Within DFT-r2SCAN, the (100) facet of Ag2PdSn (Pmmn) (film thickness 4.7 Å) is found to have an electron work function of 4.28 eV.
In experiments on the (111) surface of W (Im-3m), the work function is 4.6 eV ((111) face, clean substrate before CO adsorption). The (111) surface of W (Im-3m) (10.9 Å film) was studied in DFT-PBE, where its electron work function equals 4.10 eV.
Within DFT-HSE06, a two-dimensional crystal of Bi2InSbTe6 is found to have a calculated maximum gap around the Fermi energy of 0.769 eV and a calculated E_LUMO − E_HOMO of 0.769 eV.
Within DFT-PBEsol, AlBN2 (R3m) is found to have a calculated band gap of 2.82 eV.
A neutral Ga interstitial in Ga3AlN4 (P3m1) (32-atom cell, from the pure elements) was studied in PET-OMat-S (machine-learned potential), where its E_f equals 8.34 eV.
SiGe (Cm) was studied in DFT-PBEsol, where its unit-cell edge length a equals 7.840 Å, its b equals 7.837 Å and its c-axis length equals 6.786 Å.
In experiments on CdSe (P63mc), the band gap is 1.74 eV (300 K). Within DFT-r2SCAN, wurtzite cadmium selenide (P63mc) is found to have a calculated band gap of 1.01 eV.
Within GFN1-xTB (tight binding), SiGe3 (P-4m2) is found to have an average volume per atom of 23.7 A^3/atom.
Within PET-OMat-S (machine-learned potential), the (100) surface of TaMo (Cmmm) (6.4 Å film) is found to have an E_surf of 3.06 J/m2.
Within revPBE, the Va_Cd^0 defect in zinc-blende cadmium oxide (32-atom simulation cell, O-rich chemical potentials) (remark: doubtful: it includes the strain energy of another functional's geometry) is found to have an E_f of 3.11 eV.
The Rh_Ni defect in cubic Laves phase YNi2 (1 out of 16) was studied in PET-OMat-S (machine-learned potential), where its substitutional energy equals -0.57 eV.
The (010) facet of PtPdSi2 (P21/m) (film thickness 7.1 Å) was studied in MACE-MPA-0 (machine-learned potential), where its E_surf equals 1.41 J/m2.
The (100) facet of Si3C2Ge (I-4m2) (film thickness 9.8 Å) was studied in DFT-PBEsol, where its mean nearest-neighbour (NN) spacing equals 1.956 Å, its film thickness t from the outermost nuclear positions equals 9.583 Å and its smallest interatomic separation equals 1.808 Å.
Within DFT-PBE, a two-dimensional crystal of 1T-hafnium diselenide (1 layer thick) is found to have an ionization potential of 5.51 eV.
A neutral W vacancy (6-fold site) in W2As3 (C2/m) (30-atom cell) was studied in DFT-PBEsol, where its average outward displacement of the defect's nearest neighbors equals -0.056 Å and its maximum host-atom displacement Δr_max equals 0.137 Å.
Within DFT-PBEsol, the (010) facet of Fe3Co (Cmmm) (film thickness 4.0 Å) is found to have a net magnetic moment μ of 2.39 Bohr magnetons per atom.